Crystal  Space group  Case  Method  Remark  Result
Al$_{2}$AsGa$_{2}$P$_{3}$  Pm  neutral arsenic-site vacancy (V$_{\mathrm{As}}$), 32-atom cell  r2SCAN0  doubtful: a hybrid seldom loses a moment, so this one has probably kept a false state from its start  calculated widest gap near the Fermi level 1.492 eV; calculated gap between filled and empty levels 0.000 eV; net spin moment of the cell 0.000 μB; largest spin moment on one atom 0.000 μB
Nb$_{2}$S$_{5}$Te$_{3}$W$_{2}$  P3m1  substitutional vanadium on the niobium site (site 2 of 2), 1 in 6  r2SCAN  doubtful  net spin moment of the cell 0.055 μB
Ti2Sn2SSe7  Cm  sheet, 1 layer  r2SCAN+D3(BJ)  -  cleavage energy 0.34 J/m2
tantalum tungsten silicide TaWSi  P$\bar{6}$2m  -  AM05  -  density of states within about 0.4 eV of the Fermi level 0.371 states/eV per atom
SiSn  Pmna  -  r2SCAN  -  density of states within about 0.2 eV of the Fermi level 0.076 states/eV per atom
intermetallic Ni$_{4}$Al(001) surface  I4/m  7.1 Å film  MVS  -  work function 4.85 eV
intermetallic W$_{5}$Mo$_{3}$  Pmm2  neutral tungsten on the molybdenum site (W$_{\mathrm{Mo}}$) (next to 4 Mo and 4 W), 32-atom cell  r2SCAN  -  density of states within about 0.4 eV of the Fermi level 0.476 states/eV per atom
hafnium cobalt platinum germanide Hf$_{3}$CoPt$_{2}$Ge$_{3}$  Amm2  -  r2SCAN-L  doubtful: it includes the strain energy of another functional's geometry  formation energy -0.73 eV/atom
intermetallic Mg$_{3}$PdGa$_{2}$Al$_{3}$  P31m  neutral magnesium-site vacancy (V$_{\mathrm{Mg}}$), 27-atom cell, from the pure elements  PBEsol  -  formation energy 1.52 eV
tin zirconium oxide SnZrO$_{3}$  R$\bar{3}$  -  rVV10  -  volume 17.5 Å³/atom
Bi$_{3}$Ga$_{2}$SbTe$_{9}$  Cm  -  r2SCAN+rVV10  -  formation energy -0.21 eV/atom
CHfN$_{2}$Nb$_{2}$(110) surface  I4mm  4.4 Å film  HSE06  doubtful: it includes the strain energy of another functional's geometry  surface energy 1.51 J/m2
barium ruthenium rhodium germanide Ba$_{2}$RuRhGe$_{2}$  P$\bar{4}$m2  -  PBEsol  -  density of states within about 0.4 eV of the Fermi level 0.584 states/eV per atom
intermetallic RuCu$_{3}$Al$_{6}$  P3m1  neutral copper-site vacancy (V$_{\mathrm{Cu}}$) (site 3 of 3), 30-atom cell, from the pure elements  SCAN  doubtful: it includes the strain energy of another functional's geometry  formation energy 1.66 eV
intermetallic WMo$_{2}$Al  Fm$\bar{3}$m  substitutional mercury on the aluminum site (Hg$_{\mathrm{Al}}$), 25% Hg  WC  -  density of states within about 0.4 eV of the Fermi level 0.792 states/eV per atom
O$_{8}$SiSn$_{3}$  P$\bar{4}$m2  -  r2SCAN  -  density 2.804 g/cm³; mean distance to the nearest neighbour 1.783 Å; lattice constant a 5.943 Å; lattice constant c 8.589 Å; mean distance from Si to its 4 nearest neighbours 1.618 Å; mean distance from Sn to its 4 nearest neighbours 1.908 Å
zirconium molybdate  P$\bar{3}$m1  substitutional arsenic on the molybdenum site (As$_{\mathrm{Mo}}$), 16.7% As  HSE12s  -  net spin moment of the cell 1 μB; largest spin moment on one atom 0.688 μB
actinium thallium selenide AcTlSe$_{2}$  R$\bar{3}$m  (11$\bar{2}$0) slab, 6.8 Å film  r2SCAN  -  electron affinity 2.82 eV
zirconium titanium silicide ZrTiSi  -  (001) thin film, about 7 Å thick (on the ordered crystal's own axes), with Nb for the outermost Zr  r2SCAN  -  work function 4.00 eV
lithium gallium lead oxide LiGaPb$_{2}$O$_{6}$  P$\bar{3}$1m  (10$\bar{1}$0) slab, 9.3 Å film  MACE-MPA-0 (machine-learned potential)  -  surface energy 0.91 J/m2
intermetallic Y$_{3}$Rh$_{2}$Sn  -  (101) thin film, about 10 Å thick (on the ordered crystal's own axes)  r2SCAN  -  work function 3.25 eV
kotulskite (PdTe)  P63/mmc  (11-20) surface, 12.5 Å film  PET-OMAD-S (machine-learned potential)  -  surface energy 0.63 J/m2
cubic Laves phase LaRh$_{2}$  -  substitutional platinum on the rhodium site (Pt$_{\mathrm{Rh}}$), 1 in 16  r2SCAN+rVV10  doubtful  density of states within about 0.4 eV of the Fermi level 0.549 states/eV per atom
CGe$_{2}$Si$_{3}$  Cmc2$_{1}$  -  HSE06  -  volume 16.7 Å³/atom